First-principles data

We ran r²SCAN on monoclinic Mn$_{2}$Pd$_{5}$Au$_{5}$ [C2/m] and found that its formation energy is -0.3 eV per atom.
When IrPd3Ge2 [Ibam] is calculated with r²SCAN, the formation energy is -0.4 eV per atom.
When tetragonal BaTa$_{2}$Nb$_{2}$O$_{6}$ [P4/mmm] is calculated with r²SCAN, the formation energy is -2.7 eV per atom.
When monoclinic CuPdCl$_{6}$ [C2/m] is calculated with r²SCAN+rVV10, the formation energy is -0.6 eV per atom.